DFT results

TaNbAsP in Cm, -2.4% axial strain in the [010] direction
functional: r2SCAN
energy relative to the unstrained cell: 7.092 meV/atom
uniaxial stress, positive in tension: -5.642 GPa

BaMnAsCl in Cm
functional: rev-vdW-DF2
net moment: 0.00 μB per atom

Zn4SnSiO8 in I-4
functional: SevenNet-l3i5+D3(BJ) (machine-learned potential)
bulk modulus: 109 GPa

zinc tin nitride in P-6m2
functional: rVV10
volume: 15.7 Å³ per atom

CaMg2Bi2 in P-3m1
functional: r2SCAN
remark: without LO-TO splitting
top optical phonon: 240 cm⁻¹

Pb3GeO4 in Cm
functional: rev-vdW-DF2
volume: 18.0 Å³ per atom

PZT 50/50 in P4mm, (001) plane strained biaxially by +0.8%
functional: PBE
calculated band gap: 1.63 eV

Sr2ScTaO6 in C2/c
functional: r2SCAN+D3(BJ)
volume: 13.0 Å³ per atom